First-principles data

With DFT-PBEsol, we obtain for the (101) surface of WPt5Zn4 in P4/mmm (11.0 Å film) an average nearest-neighbor distance of 2.599 Å, a z$_{max}$ − z$_{min}$ of the slab's atomic positions of 10.73 Å and a shortest interatomic distance of 2.558 Å. Calculations on a (100) film of MgScZr (about 8 Å thick, with Li for the outermost Mg) with DFT-PBEsol yield an average nearest-neighbor distance of 3.032 Å, a vertical distance between the top and bottom atoms of 6.872 Å and a distance from a substituent to the closest unsubstituted atom of the slab of 3.220 Å. With DFT-r2SCAN, we obtain for the (110) surface plane of NbHf$_{2}$Ge in P4/mmm, tetragonal (4.9 Å thin film) an average nearest-neighbor distance of 2.839 Å, a z$_{max}$ − z$_{min}$ of the slab's atomic positions of 2.911 Å and a shortest interatomic distance of 2.811 Å. Calculations on the (110) surface plane of Ag$_{2}$MgTeSe$_{4}$ in Imma, orthorhombic (5.6 Å thin film) with DFT-PBEsol yield an average nearest-neighbor distance of 2.587 Å, a z$_{max}$ − z$_{min}$ of the slab's atomic positions of 3.997 Å and a shortest interatomic distance of 2.529 Å. With DFT-r2SCAN, we obtain for the (10-10) surface plane of Al$_{3}$CrLa$_{3}$Ge$_{2}$ in P-62m, hexagonal (18.6 Å thin film) an average nearest-neighbor distance of 2.847 Å, a z$_{max}$ − z$_{min}$ of the slab's atomic positions of 17.73 Å and a shortest interatomic distance of 2.686 Å. Calculations on the (010) surface of SrSb2 in P21/m (8.7 Å film) with DFT-PBEsol yield an average nearest-neighbor distance of 2.987 Å, a z$_{max}$ − z$_{min}$ of the slab's atomic positions of 6.954 Å and a shortest interatomic distance of 2.824 Å. Calculations on the (100) surface plane of IrRu$_{5}$Nb$_{4}$ in P-1, triclinic (8.9 Å thin film) with DFT-r2SCAN yield an average nearest-neighbor distance of 2.544 Å, a z$_{max}$ − z$_{min}$ of the slab's atomic positions of 7.621 Å and a shortest interatomic distance of 2.414 Å. Calculations on the (110) surface plane of Pd$_{3}$Te$_{2}$ in Cmcm, orthorhombic (14.8 Å thin film) with DFT-r2SCAN yield an average nearest-neighbor distance of 2.655 Å, a z$_{max}$ − z$_{min}$ of the slab's atomic positions of 13.60 Å and a shortest interatomic distance of 2.558 Å. With DFT-HSE06, we obtain for the (001) surface plane of pyrite-type ZnO$_{2}$ (7.3 Å thin film) an average nearest-neighbor distance of 1.665 Å, a z$_{max}$ − z$_{min}$ of the slab's atomic positions of 5.739 Å and a shortest interatomic distance of 1.457 Å. With DFT-HSE06, we obtain for the (100) surface plane of Zn$_{2}$MgTe$_{3}$ in I-4m2, tetragonal (6.5 Å thin film) an average nearest-neighbor distance of 2.649 Å, a z$_{max}$ − z$_{min}$ of the slab's atomic positions of 4.791 Å and a shortest interatomic distance of 2.607 Å. Calculations on the (110) surface plane of MoNbN in P4/nmm, tetragonal (8.7 Å thin film) with DFT-r2SCAN yield an average nearest-neighbor distance of 2.122 Å, a z$_{max}$ − z$_{min}$ of the slab's atomic positions of 6.856 Å and a shortest interatomic distance of 2.076 Å. With DFT-r2SCAN, we obtain for the (11-20) surface plane of ScCaSe$_{2}$ in R-3m, rhombohedral (7.9 Å thin film) an average nearest-neighbor distance of 2.706 Å, a z$_{max}$ − z$_{min}$ of the slab's atomic positions of 6.206 Å and a shortest interatomic distance of 2.586 Å. Calculations on the (010) surface plane of La$_{5}$PAs$_{4}$ in Immm, orthorhombic (12.2 Å thin film) with DFT-r2SCAN yield an average nearest-neighbor distance of 3.021 Å, a z$_{max}$ − z$_{min}$ of the slab's atomic positions of 9.253 Å and a shortest interatomic distance of 2.957 Å. With DFT-PBEsol, we obtain for a (100) thin film of MoV$_{2}$Nb$_{8}$ (~8 Å thick, indexed on the ordered crystal's axes, outermost V replaced by Ti) an average nearest-neighbor distance of 2.694 Å, a vertical distance between the top and bottom atoms of 6.500 Å and a distance from a substituent to the closest unsubstituted atom of the slab of 2.640 Å. Calculations on a sheet of Hf2ZrSnS8 in C2/m (2 layers) with r²SCAN+D3(BJ) yield an average nearest-neighbor distance of 2.540 Å, a vertical distance between the top and bottom atoms of 8.928 Å and a mean interlayer spacing ⟨d⟩ of 5.926 Å. Calculations on the (100) surface plane of Ti$_{2}$PbO$_{5}$ in Pmmn, orthorhombic (5.6 Å thin film) with DFT-HSE06 yield an average nearest-neighbor distance of 1.858 Å, a z$_{max}$ − z$_{min}$ of the slab's atomic positions of 4.457 Å and a shortest interatomic distance of 1.660 Å. With DFT-r2SCAN, we obtain for the (001) surface plane of InNbTi$_{2}$ in Cmcm, orthorhombic (9.4 Å thin film) an average nearest-neighbor distance of 2.749 Å, a z$_{max}$ − z$_{min}$ of the slab's atomic positions of 7.468 Å and a shortest interatomic distance of 2.687 Å. With DFT-r2SCAN, we obtain for the (010) surface plane of BiSn$_{2}$SbTe$_{5}$ in Cm, monoclinic (6.2 Å thin film) an average nearest-neighbor distance of 2.860 Å, a z$_{max}$ − z$_{min}$ of the slab's atomic positions of 3.756 Å and a shortest interatomic distance of 2.793 Å. With DFT-r2SCAN, we obtain for the (001) surface of Nb2Pt3 in Immm (14.2 Å film) an average nearest-neighbor distance of 2.758 Å, a z$_{max}$ − z$_{min}$ of the slab's atomic positions of 12.64 Å and a shortest interatomic distance of 2.741 Å. Calculations on the (100) surface plane of AuY$_{2}$Si$_{2}$ in P4/mbm, tetragonal (10.2 Å thin film) with DFT-r2SCAN yield an average nearest-neighbor distance of 2.670 Å, a z$_{max}$ − z$_{min}$ of the slab's atomic positions of 9.040 Å and a shortest interatomic distance of 2.414 Å. Calculations on the (001) surface of Mg2Pd2Ga3 in C2/m (18.6 Å film) with DFT-r2SCAN yield an average nearest-neighbor distance of 2.569 Å, a z$_{max}$ − z$_{min}$ of the slab's atomic positions of 17.59 Å and a shortest interatomic distance of 2.488 Å. With DFT-r2SCAN, we obtain for the (010) surface plane of Ga$_{2}$BP$_{3}$ in Cm, monoclinic (10.9 Å thin film) an average nearest-neighbor distance of 2.106 Å, a z$_{max}$ − z$_{min}$ of the slab's atomic positions of 9.759 Å and a shortest interatomic distance of 1.958 Å. Calculations on the (010) surface plane of alpha-OsP$_{4}$ in P2$_{1}$/c, monoclinic (18.7 Å thin film) with DFT-HSE06 yield an average nearest-neighbor distance of 2.205 Å, a z$_{max}$ − z$_{min}$ of the slab's atomic positions of 18.06 Å and a shortest interatomic distance of 2.138 Å. Calculations on the (11-20) surface plane of Cu$_{6}$NiCo in P3m1, trigonal (3.7 Å thin film) with DFT-r2SCAN yield an average nearest-neighbor distance of 2.386 Å, a z$_{max}$ − z$_{min}$ of the slab's atomic positions of 2.410 Å and a shortest interatomic distance of 2.151 Å. With DFT-HSE06, we obtain for the (100) face of monoclinic RbKSb₂S₄ in C2, No. 5 (15.2 Å film) an average nearest-neighbor distance of 2.604 Å, a z$_{max}$ − z$_{min}$ of the slab's atomic positions of 14.06 Å and a shortest interatomic distance of 2.394 Å. Calculations on the (100) surface plane of Bi$_{2}$MgBa$_{2}$ in Cmc2$_{1}$, orthorhombic (7.5 Å thin film) with DFT-HSE06 yield an average nearest-neighbor distance of 3.123 Å, a z$_{max}$ − z$_{min}$ of the slab's atomic positions of 5.341 Å and a shortest interatomic distance of 2.853 Å. With DFT-r2SCAN, we obtain for the (010) surface of Nb5Ru6Pd in Immm (10.1 Å film) an average nearest-neighbor distance of 2.576 Å, a z$_{max}$ − z$_{min}$ of the slab's atomic positions of 9.482 Å and a shortest interatomic distance of 2.476 Å. Calculations on the (100) surface of Ba6Mg2In in Fmmm (12.1 Å film) with DFT-r2SCAN yield an average nearest-neighbor distance of 3.606 Å, a z$_{max}$ − z$_{min}$ of the slab's atomic positions of 9.340 Å and a shortest interatomic distance of 3.525 Å. With DFT-PBEsol, we obtain for a (100) thin film of InAu$_{4}$Pd (~9 Å thick, indexed on the ordered crystal's axes, outermost Au replaced by Ag) an average nearest-neighbor distance of 2.793 Å, a vertical distance between the top and bottom atoms of 7.018 Å and a distance from a substituent to the closest unsubstituted atom of the slab of 2.807 Å. Calculations on the (100) surface plane of Pd$_{3}$Co$_{3}$Fe in Imm2, orthorhombic (6.6 Å thin film) with DFT-PBEsol yield an average nearest-neighbor distance of 2.454 Å, a z$_{max}$ − z$_{min}$ of the slab's atomic positions of 5.396 Å and a shortest interatomic distance of 2.344 Å. Calculations on the (11-20) surface plane of RhRu$_{5}$ in P-6m2, hexagonal (4.0 Å thin film) with DFT-r2SCAN yield an average nearest-neighbor distance of 2.460 Å, a z$_{max}$ − z$_{min}$ of the slab's atomic positions of 2.491 Å and a shortest interatomic distance of 2.420 Å. Calculations on the (010) surface plane of AlRu$_{3}$Sc$_{2}$ in Cmmm, orthorhombic (19.7 Å thin film) with DFT-r2SCAN yield an average nearest-neighbor distance of 2.653 Å, a z$_{max}$ − z$_{min}$ of the slab's atomic positions of 17.62 Å and a shortest interatomic distance of 2.601 Å.